Computed values

When SrLaCdSbO₆ (space group No. 7) is calculated with HSEsol, the volume is 13.5 Å³ per atom. We ran DFT (r2SCAN) on CoGaAl₂ (space group No. 63) and found that its calculated energy band gap is 0.00 eV. When Pb5O8 (space group R-3m) is calculated with hybrid DFT (HSE06), the calculated direct band gap is 2.67 eV and the crystal density is 8.64 g/cm³. Experimentally, Pb5O8 (phase not stated) has a density of 9.514 g/cm³ (tetragonal). When LiZnGaSi3S3 (space group C2/m) is calculated with hybrid DFT (HSE06), the calculated energy band gap is 1.36 eV. When SrCa₂N₂ (space group No. 12) is calculated with DFT (r2SCAN), the crystal density is 3.46 g/cm³, the decomposition energy ΔEd (compound minus competing phases) is 32 meV per atom and the E_coh per atom is 3.94 eV/atom. When Li₃Zr₁₂O₈N₈ (space group No. 10) is calculated with DFT (r2SCAN), the crystal density is 6.11 g/cm³, the decomposition energy ΔEd (compound minus competing phases) is 93 meV per atom, the E_coh per atom is 6.74 eV/atom and the electronic DOS g(EF) is 0.32 per eV per atom. When orthorhombic SiAs₂ is calculated with DFT (r2SCAN), the calculated energy band gap is 1.40 eV. We ran DFT (r2SCAN) on a (111)-oriented C54 TiGe₂ surface and found that its vacuum work function is 4.42 eV.